Calculated properties

Formula  Symmetry  Case  Theory  Result
Ca2HfP2Se  P-3m1  (01-12) surface, slab: large  the study of adsorption in HSE06+D4 (starting from r2SCAN's structures)  CO adsorption energy (HSE06+D4) -0.85 eV
CaY₇Ag₂GeSi₆As₃  Cm  -  r²SCAN  E_f -1.0 eV atom⁻¹
Ra₂CdO₃  Pnma  -  r2SCAN+rVV10  theoretical density 8.70 g/cc; energy above the lowest-energy combination of other phases -5 meV atom⁻¹; E_coh 4.39 eV atom⁻¹
Ir₂Nb₉N₈  R3m  -  DFT-LDA  E_f -1.3 eV atom⁻¹
Ti₄Ta₃Hg₂B₁₂  P3̄m1  -  r²SCAN  E_f -0.8 eV atom⁻¹
Zr₁₉VSb₁₂N₃Te  P312  -  r²SCAN  E_f -1.0 eV atom⁻¹
K₂MgSiO₄  Pca2₁  (101) slab  r²SCAN  surface energy 0.8 J/m^2
ScNiP  Pnma  -  r²SCAN  shear modulus 97 GPa; elastic modulus (E) 242 GPa